First-principles data

Compound  Symmetry  Method  Remark  Formation enthalpy [eV per atom]
monoclinic Y2Cr2CSi2  C2/m  r2SCAN+rVV10  doubtful: it includes the strain energy of another functional's geometry  -0.58